We ran RPBE//r2SCAN+rVV10 on the reaction Zr(CO)* + 4 F* → Zr vacancy + ZrF4(CO)(g) at a top Zr atom (originally bonded to 6 F; already out on the surface, 6.4 Å from its lattice site) on F-covered monoclinic ZrO2(-111), 18.0 F atoms/nm² (in a rebuilt form of the surface, 1.33 nm² cell) (remark: not checked against measurements; a state may be metastable; the surface has many rebuilt forms, and lower ones may exist; the surface is metastable, as it has a lower form) and found that its desorption energy of the volatile etch product is 0.46 eV.
When the reaction Zr(OiPr)* + 3 F* → ZrF3(OiPr)(g) at the added Zr atom (originally bonded to 6 F) on β-ZrF4(100) carrying one extra ZrF4 formula unit (1.54 nm² cell) is calculated with rev-vdW-DF2//r2SCAN+rVV10 (remark: not checked against measurements), the desorption energy of the volatile etch product is 1.56 eV.
We ran ωB97M-V//r2SCAN+rVV10 on the reaction Al(HCOO)* + 2 F* → Al vacancy + AlF2(HCOO)(g) at a top Al atom (originally bonded to 6 F) on 6-fold site of α-AlF3(01-12) (1.92 nm² cell) (remark: not checked against measurements) and found that its desorption energy of the volatile etch product is 6.32 eV.